Calculated properties

PET-MAD-S 1.6 (machine-learned potential) predicts that LaScPd10Ge4 (space group C2/m) has a heat of formation of -0.63 eV per atom.
r2SCAN50 gives a neutral Cl vacancy in cesium uranyl chloride (Cs2UO2Cl4) (space group C2/m) (supercell of 36 atoms) a total spin moment per cell of 1 μ_B.
EAM (force field) gives the (110) surface of CoPt2Ni (space group P4/mmm) (3.8 Å film) an E_surf of 2.61 J/m^2.
PBEsol predicts that the (11-20) face of barium nitride hydride (Ba2NH) (space group P-3m1) (slab thickness = 3.9 Å) has an ionization potential (IP) of 1.79 eV.
HSE06 gives SrCaNCl (space group R3m) a calculated VBM–CBM gap of 3.23 eV.
HSE06 predicts that AgCuAu2Sn2 (110) (space group Cmme) (slab thickness = 8.0 Å) has a calculated VBM–CBM gap of 0.00 eV.
MS-PBEl gives Sn2GeSiO8 (100) (space group Imm2) (slab thickness = 9.7 Å) a calculated minimum direct energy gap of 1.800 eV.
r2SCAN+rVV10 predicts that a Bi atom occupying a S lattice site (next to 3 Mo) in WMoS2Te2 (space group R3m) (substitution level 1/8) (remark: doubtful: the moment doesn't fit the electron count, so bands are partly filled on this k-mesh) has a total spin moment per cell of 0.778 μ_B and a largest local spin magnetic moment μ_spin of 0.125 μ_B.
HSE06 gives RhAl2 (10-10) (space group P-62m) (slab thickness = 12.3 Å) (remark: doubtful: it includes the strain energy of another functional's geometry) an E_surf of 1.89 J/m^2.
r2SCAN+D3(BJ) predicts that a neutral F interstitial in LiYB4H16 (space group P-42m) (44-atom cell, from the pure elements) has a ΔEf of -0.72 eV.
r2SCAN+D4 predicts that a two-dimensional crystal of Bi2Sb4SeTe8 (space group C2/m) (2L) has a conduction band minimum below the vacuum level of 4.36 eV.
LDA gives Sn substituting for In in MgZr4InC2 (space group P-6m2) (1 in 4) (remark: doubtful: it includes the strain energy of another functional's geometry) an energy of substitution of -0.51 eV.
SevenNet-0 (machine-learned potential) gives a Sc atom occupying a Ti lattice site (site 1 of 2) in TaTi3C4 (space group Cmmm) (substitution level 1/12) an energy of substitution of 0.65 eV.
PBEsol predicts that Sb on a lattice site in body-centered cubic vanadium (substitution level 1/32) has an energy of substitution of -0.71 eV.
PBEsol predicts that Ti3FeIr2 (space group P4/mmm) has a D(E) averaged from about 0.2 eV below to about 0.2 eV above EF of 0.772 states/eV per atom, a shear modulus (VRH average) of 90.24 GPa, a Hill-averaged Young's modulus of 239.8 GPa, an elastic modulus C11 of 411.3 GPa, an elastic modulus C12 of 125.4 GPa and an elastic modulus C13 of 171.5 GPa.
SCAN+rVV10 gives a Nb atom occupying a Mo lattice site in W2MoTe6 (space group P-6m2) (substitution level 1/4) a calculated maximum gap around the Fermi energy of 0.882 eV and a calculated energy gap between occupied and unoccupied states of 0.000 eV.